compound; space group; system; functional; remark; result
individual W atom on an uncovered RuO2(110) substrate; -; allowing chemical reaction with the surface; r2SCAN+rVV10; "this method missed its lab check; it reacts with the surface, and a lower structure may well be missing; the slab's magnetism may be an artefact"; binding energy against the free atom (positive if bound) 9.85 eV
H2SO4-assisted hydrolysis of the Si–O bond in the SiO2 cluster model Si(OH)2F-OSi(OH)3 in aqueous solution; -; associative route in 1 M pre-associated etchant with 3 extra explicit solvent waters; LC-ωPBE-D3(BJ)/SMD//B3LYP-D4; "this method missed its lab check; the change with temperature is unreliable"; "log10 of the Eyring rate per bond in s⁻¹ (80 °C, 1 mol/L of preassociated etchant) 2.1; log10 of the Eyring rate per bond in s⁻¹ (160 °C, 1 mol/L of preassociated etchant) 1.9"
gallium(III) nitride; P63mc; ordered alloy with Al substituting for 1 of 4 Ga atoms, WZ, Ga3AlN4 cell, P3m1, net charge 0, full Al (0001) planes, pure shear on the (10-10)[-12-10] slip system, other σij relaxed; r2SCAN; -; "distance between the Al-N neighbours that the load stretches most (at 17.5% shear strain) 1.961 Å; distance between the Al-N neighbours that the load stretches most (at 21% shear strain) 1.970 Å; distance between the Al-N neighbours that the load stretches most (at 24.5% shear strain) 1.978 Å; distance between the Al-N neighbours that the load stretches most (at 28% shear strain) 1.985 Å; distance between the Al-N neighbours that the load stretches most (at 29.8% shear strain) 1.988 Å; distance between the Al-N neighbours that the load stretches most (at 31.5% shear strain) 1.990 Å"
beta-ZrF4 (100); -; reaction Zr* + pyridine(g) → Zr(py)* (py = pyridine) at a top Zr atom (originally bonded to 6 F), 1.54 nm² supercell; HSE06-D3(BJ)//r2SCAN+rVV10; not checked against measurements; reaction energy of the ligand's uptake -1.70 eV
loss of I⁺ from gas-phase AuI2⁺ leaving neutral AuI; -; -; ωB97M-V//ωB97X-D3(BJ); "not checked against measurements; a ground state's spin is unsure"; dissociation energy at 0 K 3.33 eV
one Cr atom on free-standing pristine monolayer h-BN; -; at the transition state for passing through; r2SCAN+rVV10; -; "distance from the sheet's mid-plane 0.38 Å; Bader charge of Cr 1.29 e; Hirshfeld moment of Cr 3.08 μB; net spin moment 4 μB; shortest Cr-N distance 1.83 Å; shortest Cr-B distance 2.14 Å"
EtSH adsorbed on bare monoclinic HfO2(001); -; coverage 0.95 per nm², intact; r2SCAN+rVV10; "the surface is metastable, as it has a lower form; at best metastable, as a reacted form is lower in r2SCAN+rVV10"; "deformation energy of the surface 0.19 eV; deformation energy of the adsorbate 0.05 eV; interaction energy of the deformed adsorbate and surface -1.52 eV; nonlocal dispersion term of the adsorption energy -0.31 eV"
CH3CH(CH3)OH adsorbed on the Mo(110) surface at an ethylbenzene precoverage of 1.7 nm⁻²; -; 1.75 nm² cell, PhEt: ethylbenzene; RPBE//rev-vdW-DF2; "the same calculation in rev-vdW-DF2 missed its lab check on clean surfaces; the search may have missed a lower arrangement of the layer"; adsorption energy (negative if bound) 0.25 eV